With HSE06, we obtain for the complex formed by a F atom occupying an O lattice site and a F atom occupying an O lattice site (FO–FO) in rutile titanium(IV) oxide (charge +1, spin 1/2, about C1 symmetry, nucleus: O with 3 Ti at 1.88 to 2.03 Å, 2.03 Å from the atom with the most spin) (remark: this charge is never the stable one) a smallest-magnitude principal value of the ¹⁷O hyperfine tensor of 0.79 MHz, a ¹⁷O A-tensor eigenvalue of intermediate magnitude of 7.82 MHz, a principal component of A(¹⁷O) with the largest absolute value of 9.59 MHz and an A_iso^core(¹⁷O) of -1.27 MHz.
With HSE06, we obtain for the complex formed by a Ge atom occupying an Y lattice site and interstitial O (Ge_Y–O_i) in C-type yttrium sesquioxide (charge 0, spin 1/2, on the Y site with 6 O at a mean 2.28 Å, about C1 symmetry, nucleus: O with 4 Y at 2.23 to 2.42 Å and 1 O at 2.53 Å, 2.53 Å from the atom with the most spin) (remark: this charge is never the stable one) a smallest-magnitude principal value of the ¹⁷O hyperfine tensor of -7.89 MHz, a ¹⁷O A-tensor eigenvalue of intermediate magnitude of -8.05 MHz, a principal component of A(¹⁷O) with the largest absolute value of -36.9 MHz and an A_iso^core(¹⁷O) of 7.97 MHz.
With HSE06, we obtain for the complex formed by a Hf atom occupying a La lattice site and interstitial O (Hf_La–O_i) in hexagonal lanthanum sesquioxide (charge 0, spin 1/2, about Cs symmetry, nucleus: O with 1 O at 2.13 Å and 5 La at 2.42 to 2.97 Å, with the most spin) (remark: this charge is never the stable one) a smallest-magnitude principal value of the ¹⁷O hyperfine tensor of -24.8 MHz, a ¹⁷O A-tensor eigenvalue of intermediate magnitude of -24.8 MHz, a principal component of A(¹⁷O) with the largest absolute value of -255 MHz and an A_iso^core(¹⁷O) of 67.2 MHz.
Calculations on Mg on Hf's site next to S on O's site in monoclinic HfO2 (P21/c) (charge -1, spin 1/2, on the O site with 3 Hf at a mean 2.08 Å, about C1 symmetry, nucleus: O with 2 Hf at 2.05 Å, 1 Mg at 2.21 Å and 1 S at 2.31 Å, 2.31 Å from the atom with the most spin) with HSE06 (remark: this charge is never the stable one) yield a smallest-magnitude principal value of the ¹⁷O hyperfine tensor of -20.2 MHz, a ¹⁷O A-tensor eigenvalue of intermediate magnitude of -21.2 MHz, a principal component of A(¹⁷O) with the largest absolute value of -188 MHz and an A_iso^core(¹⁷O) of 47.8 MHz.
With HSE06, we obtain for the complex formed by a C atom occupying an Al lattice site and a Ca atom occupying an Al lattice site (CAl–CaAl) in alpha-aluminum(III) oxide (charge -1, spin 1/2, about C1 symmetry, nucleus: O with 3 Al at 1.78 to 1.85 Å, 2.48 Å from the atom with the most spin) a smallest-magnitude principal value of the ¹⁷O hyperfine tensor of -11.0 MHz, a ¹⁷O A-tensor eigenvalue of intermediate magnitude of -11.1 MHz, a principal component of A(¹⁷O) with the largest absolute value of -25.2 MHz and an A_iso^core(¹⁷O) of 3.25 MHz.
With HSE06, we obtain for the complex formed by a Mg atom occupying a Zn lattice site and a Sn atom occupying a Zn lattice site (MgZn–SnZn) in wurtzite zinc monoxide (P6_3mc) (charge +1, spin 1/2, about Cs symmetry, nucleus: O with 1 Mg at 2.02 Å, 1 Sn at 2.02 Å and 2 Zn at 2.05 Å, 2.02 Å from the atom with the most spin) (remark: probably depends on the cell's size) a smallest-magnitude principal value of the ¹⁷O hyperfine tensor of -124 MHz, a ¹⁷O A-tensor eigenvalue of intermediate magnitude of -124 MHz, a principal component of A(¹⁷O) with the largest absolute value of -156 MHz and an A_iso^core(¹⁷O) of 5.52 MHz.
Calculations on the complex formed by a C atom occupying an O lattice site and an interstitial Na atom (C_O–Na_i) in α-quartz silicon(IV) oxide (P3_221) (charge 0, spin 1/2, about C1 symmetry, nucleus: O with 2 Si at 1.61 to 1.62 Å, 2.79 Å from the atom with the most spin) with HSE06 yield a smallest-magnitude principal value of the ¹⁷O hyperfine tensor of 0.86 MHz, a ¹⁷O A-tensor eigenvalue of intermediate magnitude of 0.91 MHz, a principal component of A(¹⁷O) with the largest absolute value of -13.9 MHz and an A_iso^core(¹⁷O) of 3.87 MHz.
With HSE06, we obtain for the complex formed by a Ta atom occupying a Zr lattice site and the O vacancy (TaZr–VO) in monoclinic zirconium(IV) oxide (charge 0, spin 1/2, on the O site with 4 Zr at a mean 2.21 Å, about C1 symmetry, nucleus: O with 3 Zr at 2.16 to 2.27 Å and 1 Ta at 2.22 Å, 2.22 Å from the atom with the most spin) a smallest-magnitude principal value of the ¹⁷O hyperfine tensor of 3.11 MHz, a ¹⁷O A-tensor eigenvalue of intermediate magnitude of 4.15 MHz, a principal component of A(¹⁷O) with the largest absolute value of -4.86 MHz and an A_iso^core(¹⁷O) of 0.79 MHz.
Calculations on the complex formed by a F atom occupying an O lattice site and a P atom occupying a Si lattice site (FO–PSi) in zircon (ZrSiO4) (charge +1, spin 1/2, about Cs symmetry, nucleus: O with 1 P at 1.54 Å and 2 Zr at 2.22 to 2.41 Å, 1.54 Å from the atom with the most spin, mean of 2 alike) with HSE06 (remark: this charge is never the stable one) yield a smallest-magnitude principal value of the ¹⁷O hyperfine tensor of -20.0 MHz, a ¹⁷O A-tensor eigenvalue of intermediate magnitude of -20.6 MHz, a principal component of A(¹⁷O) with the largest absolute value of -68.1 MHz and an A_iso^core(¹⁷O) of 12.5 MHz.
Calculations on the complex formed by a F atom occupying an O lattice site and a Hf atom occupying a Ge lattice site (FO–HfGe) in α-quartz germanium(IV) oxide (charge 0, spin 1/2, about C1 symmetry, nucleus: O with 2 Ge at 1.74 to 1.75 Å, 1.75 Å from the atom with the most spin) with HSE06 (remark: this charge is never the stable one) yield a smallest-magnitude principal value of the ¹⁷O hyperfine tensor of -18.5 MHz, a ¹⁷O A-tensor eigenvalue of intermediate magnitude of -19.4 MHz, a principal component of A(¹⁷O) with the largest absolute value of -62.0 MHz and an A_iso^core(¹⁷O) of 11.3 MHz.
With HSE06, we obtain for the complex formed by a Li atom occupying a Ga lattice site and a Ti atom occupying a Ga lattice site (LiGa–TiGa) in monoclinic gallium sesquioxide (charge +2, spin 3/2, on the Ga site with 4 O at a mean 1.84 Å and the Ga site with 6 O at a mean 2.00 Å, about Cs symmetry, nucleus: O with 1 Li at 1.89 Å and 2 Ga at 1.89 to 2.01 Å, 2.99 Å from the atom with the most spin, mean of 2 alike) (remark: the ground state is unsure) a smallest-magnitude principal value of the ¹⁷O hyperfine tensor of 21.0 MHz, a ¹⁷O A-tensor eigenvalue of intermediate magnitude of 21.4 MHz, a principal component of A(¹⁷O) with the largest absolute value of -103 MHz and an A_iso^core(¹⁷O) of 35.6 MHz.
With HSE06, we obtain for a Mn atom occupying a Hf lattice site (MnHf) in hafnium zirconate (HfZrO4) (Pc) (polar orthorhombic phase, Hf and Zr in alternate (001) planes, charge -2, spin 5/2, about C1 symmetry, nucleus: O with 1 Zr at 2.04 Å, 1 Hf at 2.06 Å and 1 Mn at 2.09 Å, 2.09 Å from the atom with the most spin) a smallest-magnitude principal value of the ¹⁷O hyperfine tensor of -5.35 MHz, a ¹⁷O A-tensor eigenvalue of intermediate magnitude of -5.63 MHz, a principal component of A(¹⁷O) with the largest absolute value of -8.14 MHz and an A_iso^core(¹⁷O) of 0.54 MHz.